Calculated properties

3-monolayer-thick InSe film stacked AbbA/BccB/CaaC from bottom to top, site order: bottom to top, uppercase = anion / DFT (LDA) (remark: not checked against measurements) / lattice constant (fixed at the lone layer's): 3.951 Å / electrostatic potential step (vacuum above minus below): -25.0 mV / out-of-plane 2D polarization (positive upward): -0.221 pC/m
2L MoS<sub>2</sub> (R-type, AbA BcB → AbA CaC sliding), 8 GPa out-of-plane compression, bottom-to-top site notation, anions capitalized / optB86b-vdW (remark: not checked against measurements) / lattice constant (fixed at the lone layer's): 3.161 Å / change in the electrostatic potential step (vacuum above minus below): 284.0 mV / switchable 2D polarization (half the magnitude of the change in the vertical dipole per area): 1.257 pC/m / 2D elastic constant C11 of one layer: 138.8 N/m / 2D elastic constant C12 of one layer: 32.5 N/m
5-layer stack of BN in Ab Ca Ac Ca Ac stacking, site order: bottom to top, uppercase = anion / optB86b-vdW (remark: not checked against measurements) / lattice constant (fixed at the lone layer's): 2.510 Å / interlayer binding energy (per interface): 25.43 meV/Å² / electrostatic potential step (vacuum above minus below): -143.3 mV / out-of-plane 2D polarization (positive upward): -1.269 pC/m
bilayer of MoSSe (Se-Mo-S from the bottom) on WSe2 sliding from AbA BaB to AbA CbC stacking, site letters run upward, cations lowercase and anions uppercase, layers constrained to equal in-plane lattice constants / DFT (LDA) (remark: not checked against measurements) / lattice constant: 3.216 Å / change in the electrostatic potential step (vacuum above minus below): 14.8 mV / switchable 2D polarization (half the magnitude of the change in the vertical dipole per area): 0.066 pC/m / sliding barrier (out of AbA BaB stacking): 40.50 meV per unit cell / sliding barrier per area (out of AbA BaB stacking): 4.521 meV/Å² / sliding barrier (out of AbA CbC stacking): 1.27 meV per unit cell
stack of α-In2Se3 (fourfold side down), α-In2Se3 (fourfold side down) and α-In2Se3 (fourfold side up) (bottom to top) in AbBcA BaAcB AcBbA stacking, site order: bottom to top, uppercase = anion / rev-vdW-DF2 (remark: not checked against measurements) / lattice constant (fixed at the lone layer's): 4.057 Å
a parallel bilayer of ZrSe2 on GaSe sliding from AbbA BcA to AbbA CaB stacking, sites lettered from the bottom, anions in capitals, strained to a common lattice / r2SCAN+rVV10 (remark: not checked against measurements) / lattice constant: 3.769 Å / biaxial strain of the GaSe layer: 0.49 % / biaxial strain of the ZrSe2 layer: -0.59 % / change in the electrostatic potential step (vacuum above minus below): 92.3 mV / switchable 2D polarization (half the magnitude of the change in the vertical dipole per area): 0.409 pC/m / interlayer binding energy (in AbbA BcA stacking): 16.38 meV/Å²
a 5-layer stack of WS2 in AbA BcB CaC BcB AbA stacking, sites lettered from the bottom, anions in capitals / DFT (LDA) (remark: not checked against measurements) / lattice constant (fixed at the lone layer's): 3.131 Å / electrostatic potential step (vacuum above minus below): 0.0 mV / out-of-plane 2D polarization (positive upward): 0.000 pC/m
few-layer MoSe<sub>2</sub> (4 layers) with AbA CaC AcA CaC stacking order, site order: bottom to top, uppercase = anion / DFT (LDA) (remark: not checked against measurements) / lattice constant (fixed at the lone layer's): 3.244 Å / electrostatic potential step (vacuum above minus below): 68.7 mV / out-of-plane 2D polarization (positive upward): 0.608 pC/m
few-layer WSe<sub>2</sub> (4 layers) with AbA CaC AcA CaC stacking order, site order: bottom to top, uppercase = anion / DFT (LDA) (remark: not checked against measurements) / lattice constant (fixed at the lone layer's): 3.252 Å / electrostatic potential step (vacuum above minus below): 66.1 mV / out-of-plane 2D polarization (positive upward): 0.585 pC/m
antiparallel-stacked SnSe<sub>2</sub> bilayer (interlayer sliding, AbC AcB → AbC BaC), ε<sub>xx</sub> = ε<sub>yy</sub> = -4%, atomic planes listed from the bottom, A/B/C for anions and a/b/c for cations / optB86b-vdW (remark: not checked against measurements) / lattice constant (fixed at the lone layer's with this strain): 3.678 Å / change in the electrostatic potential step (vacuum above minus below): -37.6 mV / switchable 2D polarization (half the magnitude of the change in the vertical dipole per area): 0.166 pC/m / 2D elastic constant C11 of one layer: 85.0 N/m / 2D elastic constant C12 of one layer: 26.1 N/m
a parallel bilayer of H-MoTe2 sliding from AbA BcB to AbA CaC stacking, under a vertical pressure of 0.5 GPa, sites lettered from the bottom, anions in capitals / optB86b-vdW (remark: not checked against measurements) / lattice constant (fixed at the lone layer's): 3.518 Å / change in the electrostatic potential step (vacuum above minus below): 129.0 mV / switchable 2D polarization (half the magnitude of the change in the vertical dipole per area): 0.571 pC/m / 2D elastic constant C11 of one layer: 89.4 N/m / 2D elastic constant C12 of one layer: 19.7 N/m
parallel CdBr<sub>2</sub> (top)/InSe (bottom) heterobilayer switched from AbbA BcA to AbbA CaB stacking by interlayer sliding, site letters run upward, cations lowercase and anions uppercase, layers constrained to equal in-plane lattice constants / r2SCAN+rVV10 (remark: not checked against measurements) / lattice constant: 3.991 Å / biaxial strain of the InSe layer: -0.35 % / biaxial strain of the CdBr2 layer: 0.64 % / change in the electrostatic potential step (vacuum above minus below): -3.5 mV / switchable 2D polarization (half the magnitude of the change in the vertical dipole per area): 0.015 pC/m / interlayer binding energy (in AbbA BcA stacking): 12.92 meV/Å²
an antiparallel bilayer of GaSe sliding from AbbA BaaB to AbbA CbbC stacking, sites lettered from the bottom, anions in capitals / rev-vdW-DF2 (remark: not checked against measurements) / lattice constant (fixed at the lone layer's): 3.783 Å
bilayer of WSSe (S-W-Se from the bottom) on WSSe (Se-W-S from the bottom) sliding from AbA BcB to AbA CaC stacking, site order: bottom to top, uppercase = anion / DFT (LDA) (remark: not checked against measurements) / lattice constant (fixed at the lone layer's): 3.191 Å / change in the electrostatic potential step (vacuum above minus below): 191.3 mV / switchable 2D polarization (half the magnitude of the change in the vertical dipole per area): 0.847 pC/m / sliding barrier: 19.24 meV per unit cell / sliding barrier per area: 2.182 meV/Å² / peak interlayer shear stress: 608 MPa
parallel bilayer of GaSe-type AlTe on InSe sliding from AbbA BccB to AbbA CaaC stacking, site letters run upward, cations lowercase and anions uppercase, layers constrained to equal in-plane lattice constants / rev-vdW-DF2 (remark: not checked against measurements) / lattice constant: 4.062 Å / change in the electrostatic potential step (vacuum above minus below): 35.9 mV / switchable 2D polarization (half the magnitude of the change in the vertical dipole per area): 0.159 pC/m
trilayer with MoS<sub>2</sub> (AbA) at the bottom, MoS<sub>2</sub> (BaB) in the middle and WS<sub>2</sub> (AbA) on top, site letters run upward, cations lowercase and anions uppercase, layers constrained to equal in-plane lattice constants / rev-vdW-DF2 (remark: not checked against measurements) / lattice constant: 3.166 Å / interlayer binding energy (per interface): 22.77 meV/Å² / electrostatic potential step (vacuum above minus below): 35.1 mV / out-of-plane 2D polarization (positive upward): 0.311 pC/m